Calculated properties

Task: estimate the rev-vdW-DF2 result for triclinic AuBiF12Sb (P1) (remark: doubtful: the cell and its end members may not have kept one structure).
Answer: energy of mixing from AuSb2F12 and AuBi2F12 in the P-1 structure 20.02 meV/atom